Simulation summary

Compound  Space group  System  Theory  Cell volume per atom [Å3/atom]
tetragonal Al<sub>5</sub>As<sub>4</sub>Sb  I-4  ε_[001] = +0.8%, uniaxial  r2SCAN meta-GGA  24.1
W2RuNi  P4/mmm  -  r2SCAN meta-GGA  13.9
rhombohedral HgCd<sub>3</sub>S<sub>3</sub>Se  R3m  -  B3LYP  27.7
monoclinic SnSi<sub>3</sub>  Cm  ε<sub>biax</sub> = +3% in the (001) plane  HSE06 hybrid DFT  24.3
tetragonal Sc<sub>2</sub>CrAuC  P4/mmm  4 GPa  r2SCAN meta-GGA  15.6
orthorhombic ScAlN<sub>2</sub>  Pmm2  -  PET-OMat-S (machine-learned potential)  10.1
tetragonal Y<sub>2</sub>ZrP<sub>3</sub>  I4/mmm  ε<sub>biax</sub> = -1% in the (001) plane  DFT (PBEsol)  20.0
cubic Mg<sub>3</sub>Ca  Pm-3m  -  PET-OMat-S (machine-learned potential)  26.9
rhombohedral PdAgC<sub>2</sub>  R-3m  -  HSE06 hybrid DFT  12.5
tetragonal MgIrGa  I4mm  ε<sub>biax</sub> = -1% in the (001) plane  vdW-DF3-opt2  15.1
CaAgCu4  F-43m  -  r2SCAN meta-GGA  15.0
orthorhombic Si<sub>4</sub>GeSn<sub>3</sub>  Pmm2  ε<sub>biax</sub> = +0.8% in the (010) plane  r2SCAN meta-GGA  25.8